DFT results

hybrid DFT (HSE06) run on ordered MoS0.5Te1.5, substitutional As on the Te site (As_{Te}) (site 2 of 3) in a sheet, 1 in 18 finished: theoretical widest gap near the Fermi level = 1.280 eV, theoretical gap between filled and empty levels = 0.000 eV
optPBE-vdW run on ordered Y3Sc0.5Ga0.5N4 [#166], neutral H interstitial defect (H_{i}), 48-atom cell finished: theoretical widest gap near the Fermi level = 0.511 eV, theoretical gap between filled and empty levels = 0.000 eV
AK13 run on Hg3S2Se [Cc] finished: theoretical widest gap near the Fermi level = 0.328 eV, theoretical gap between filled and empty levels = 0.328 eV
DD-PBE0 run on Rb2VF4 [I4/mmm], neutral Rb vacancy, 28-atom cell (remark: doubtful) finished: theoretical widest gap near the Fermi level = 1.740 eV
r2SCAN+rVV10 run on Li2ZnGeSe4 [Pc], Cd substituting for Li (site 1 of 2), 1 in 8 finished: theoretical widest gap near the Fermi level = 1.979 eV, theoretical gap between filled and empty levels = 0.000 eV [experiment: undoped Li2ZnGeSe4 (monoclinic, Pc): band gap = 1.86 eV]
HSE06+D3(BJ) run on HfCl2Br2 [#13] finished: theoretical widest gap near the Fermi level = 4.441 eV, theoretical gap between filled and empty levels = 4.441 eV
hybrid DFT (HSE06) run on Gd4Ba3O9 [#146], neutral Gd vacancy (V_{Gd}) (site 3 of 4), 32-atom cell finished: theoretical widest gap near the Fermi level = 3.561 eV, net spin moment of the cell = 46 μB, largest spin moment on one atom = 6.858 μB
r2SCAN+D3(BJ) run on KHO [#14], substitutional Cs on the K site (Cs_{K}), 1 in 24 finished: theoretical widest gap near the Fermi level = 4.665 eV, theoretical gap between filled and empty levels = 4.665 eV
HSE06+D3(BJ) run on 2H-GaS, substitutional Si on the S site (Si_{S}), 1 in 16 (remark: doubtful) finished: theoretical widest gap near the Fermi level = 0.872 eV [experiment: undoped GaS (P63/mmc): band gap = 2.5 eV]
HISS run on ScY3O6 [#148] finished: theoretical widest gap near the Fermi level = 7.072 eV, theoretical gap between filled and empty levels = 7.072 eV
hybrid DFT (HSE06) run on Sc2S3 [#167], substitutional Co on the Sc site (Co_{Sc}), 1 in 16 finished: theoretical widest gap near the Fermi level = 1.920 eV, theoretical gap between filled and empty levels = 1.920 eV [experiment: undoped Sc2S3 (Fddd): band gap = 2.8 eV]
hybrid DFT (HSE06) run on LiH2N, 2D slab finished: theoretical widest gap near the Fermi level = 4.125 eV, theoretical gap between filled and empty levels = 4.125 eV